- LaScIn [P4/nmm]: r2SCAN meta-GGA resistivity–mean free path product along the worst axis 54.9 ×10⁻¹⁶ Ω m², charge-current spin polarization P_j 54 %